{"compound": "CdZnTe2 (cadmium zinc telluride)", "space_group": "#160", "method": "r²SCAN+rVV10", "average Cd Bader charge [e]": 0.58, "average Zn Bader charge [e]": 0.62, "average Te Bader charge [e]": -0.60}
{"compound": "Pd2GeO6", "space_group": "Pnnm", "method": "DFT (r2SCAN)", "average Pd Bader charge [e]": 1.55, "average Ge Bader charge [e]": 2.51, "average O Bader charge [e]": -0.93}
{"compound": "InV2O6", "space_group": "P-1", "method": "r²SCAN+U", "average In Bader charge [e]": 2.05, "average V Bader charge [e]": 2.30, "average O Bader charge [e]": -1.11}
{"compound": "Zr2TiNiPd3As4", "space_group": "Pm", "method": "DFT (r2SCAN)", "average Zr Bader charge [e]": 1.67, "average Ti Bader charge [e]": 1.45, "average Ni Bader charge [e]": -0.15, "average Pd Bader charge [e]": -0.44, "average As Bader charge [e]": -0.83}